* wurtzite InN [P63mc]: DFT (PBEsol) unit-cell edge length a 3.532 Å, unit-cell edge length c 5.707 Å, crystal density 6.941 g/cc, average distance from each atom to its closest neighbor 2.153 Å, shortest In–neighbor distance in the first coordination shell 2.153 Å, longest In bond length in the first coordination shell 2.162 Å; vs lab value: a = 3.533, c = 5.692 Å, density 6.81 g/cm³ (298 K)
* Hg2K [Imma]: DFT (PBEsol) theoretical energy band gap 0.0 eV; vs lab value: band gap 0 eV (a metal, no gap)
* Nb7HfC2N6 [Pmm2]: r2SCAN meta-GGA longest Nb bond length in the first coordination shell 2.327 Å
* AlBSb2 [Pmma], pressurized to 1.5 GPa: HSE06 hybrid DFT theoretical energy band gap 0.0 eV
* MoNbSe2Te2, 2D form, isotropic in-plane strain of +1.5%: DFT (PBEsol) DOS within ~0.2 eV of EF 0.481 states/eV per atom, E(ε) − E(0) 3.577 meV/atom, avg. in-plane σ2D (tension > 0) 1.257 N/m
* MnFeCuO4 [Cmcm]: r2SCAN meta-GGA maximum spin magnetic moment on a single atom 3.900 μ_B
* Sn2SeTe3 [P3m1]: LAK DOS within ~0.2 eV of EF 0.477 states/eV per atom
* InLa3O [Pm-3m], in the Pr3InO lattice: DFT (PBEsol) bulk elastic modulus 112 GPa
* SiGe [R-3m], ε = +1.5% along [0001], all other strain components zero: revPBE CBM effective mass 0.19 mₑ
* TiPbCl3I3, 2D form: PW91 (remark: doubtful) conduction band minimum below the vacuum level 4.8 eV
* Ga4Fe6Li [R-3m], biaxially strained by -3% in the (0001) plane: DFT (PBEsol) unit-cell edge length a 4.840 Å, unit-cell edge length c 19.63 Å, crystal density 7.766 g/cc, average distance from each atom to its closest neighbor 2.405 Å, shortest Fe–neighbor distance in the first coordination shell 2.364 Å, longest Fe bond length in the first coordination shell 2.719 Å
* ZrTaNb4N6 [P3m1]: DFT (PBEsol) DOS within ~0.4 eV of EF 0.250 states/eV per atom
* dhcp Pd, ε_biax = +3% in the (0001) plane, all other strains zero: MEAM (force field) lowest optical phonon frequency at Γ (imaginary shown as negative) 58.35 cm^-1
* NbTa2N3 [P-62m]: MACE-MPA-0 (machine-learned potential) volume 11 Å^3/atom
* NbBa2ScO6 [P4/mmm], biaxially strained by -0.8% in the (001) plane: DFT (PBE) volume 14 Å^3/atom
* LuYO3 [P3m1], in the LaLuO3 lattice: DFT (PBE) ε(0) 51